Simulation summary

AuHf4PN2 [P-6m2, no. 187] was studied in r²SCAN, where its resistivity times mean free path along worst axis equals 47.5 ×10⁻¹⁶ Ω m². Ga6Ag2Mg [P2_1/c, no. 14] was studied in r²SCAN, where its resistivity times mean free path along worst axis equals 19.4 ×10⁻¹⁶ Ω m².